r2SCAN predicts that Ir in Fm-3m (in shear on (110) along [1-10], other stresses relaxed) has a relative change in shear-plane spacing at 1.4% shear strain of 0.0 %, a relative change in shear-plane spacing at 3.5% shear strain of 0.0 %, a relative change in shear-plane spacing at 7% shear strain of 0.0 % and a relative change in shear-plane spacing at 10.5% shear strain of 0.1 %.
r2SCAN gives Ta in Im-3m (isotropic in-plane tensile strain, (110) orientation, out-of-plane lattice spacing optimized) (remark: past the first instability in r2SCAN) a perpendicular strain ε⊥ at an in-plane biaxial strain of 8% of -9.1 %, a perpendicular strain ε⊥ at an in-plane biaxial strain of 10% of -11.2 %, a perpendicular strain ε⊥ at an in-plane biaxial strain of 12% of -13.5 % and a perpendicular strain ε⊥ at an in-plane biaxial strain of 14% of -16.1 %.
r2SCAN gives InP in F-43m ((111)[11-2] shear with a fixed superimposed hydrostatic pressure of 8 GPa, other stresses relaxed to their hydrostatic values, stress and strain in excess of the hydrostatic preload) a relative change in shear-plane spacing at 1.4% shear strain of 0.0 %, a relative change in shear-plane spacing at 3.5% shear strain of 0.0 %, a relative change in shear-plane spacing at 7% shear strain of 0.0 %, a relative change in shear-plane spacing at 10.5% shear strain of -0.1 %, a relative change in shear-plane spacing at 14% shear strain of -0.1 % and a relative change in shear-plane spacing at 17.5% shear strain of -0.3 %.
r2SCAN predicts that an ordered alloy with Sb on 1 of 16 Si sites in Si in Fd-3m (neutral Si15Sb cell of symmetry F-43m, in shear on (111) along [11-2], other stresses relaxed) has a relative change in shear-plane spacing at 21% shear strain of 0.7 %, a relative change in shear-plane spacing at 24.5% shear strain of 0.6 %, a relative change in shear-plane spacing at 28% shear strain of 0.3 %, a relative change in shear-plane spacing at 31.5% shear strain of -0.1 %, a relative change in shear-plane spacing at 35% shear strain of -0.4 % and a relative change in shear-plane spacing at 38.5% shear strain of -0.8 %.
r2SCAN gives an ordered alloy with magnesium at a site fraction x = 1/8 on the aluminum sublattice of AlN in P63mc (wurtzite-type, uncharged Al7MgN8 cell in space group P3m1, under pure shear stress along [-12-10] on (10-10), remaining stresses relaxed) a relative change in shear-plane spacing at 21% shear strain of 2.6 %, a relative change in shear-plane spacing at 22.8% shear strain of 2.9 % and a relative change in shear-plane spacing at 24.5% shear strain of 3.2 %.
r2SCAN predicts that NbLiO3 in R3c (LiNbO3 prototype, fully relaxed shear in the (0001)[-1100] slip system) has a relative change in shear-plane spacing at 18.9% shear strain of 3.1 %, a relative change in shear-plane spacing at 21% shear strain of 3.9 % and a relative change in shear-plane spacing at 24.5% shear strain of 5.3 %.
r2SCAN gives Al in Fm-3m ((111)[1-10] shear loading, all other σij = 0) (remark: past the first instability in r2SCAN) a relative change in shear-plane spacing at 17.5% shear strain of 2.8 %, a relative change in shear-plane spacing at 18.6% shear strain of 3.1 %, a relative change in shear-plane spacing at 21% shear strain of 3.8 % and a relative change in shear-plane spacing at 24.5% shear strain of 4.5 %.
r2SCAN predicts that WSi2 in I4/mmm (C11b-type structure, fully relaxed shear deformation in the (001)[110] system) has a relative change in shear-plane spacing at 1.4% shear strain of 0.0 %, a relative change in shear-plane spacing at 3.5% shear strain of 0.0 %, a relative change in shear-plane spacing at 7% shear strain of 0.1 %, a relative change in shear-plane spacing at 10.5% shear strain of 0.4 %, a relative change in shear-plane spacing at 14% shear strain of 0.7 % and a relative change in shear-plane spacing at 17.5% shear strain of 1.2 %.
r2SCAN predicts that Al2O3 in R-3c (corundum-type, isotropic in-plane tensile strain in (10-10), zero stress normal to the plane) has a perpendicular strain ε⊥ at an in-plane biaxial strain of 0.8% of -0.5 %, a perpendicular strain ε⊥ at an in-plane biaxial strain of 2% of -1.1 %, a perpendicular strain ε⊥ at an in-plane biaxial strain of 4% of -2.0 %, a perpendicular strain ε⊥ at an in-plane biaxial strain of 6% of -2.9 % and a perpendicular strain ε⊥ at an in-plane biaxial strain of 8% of -3.6 %.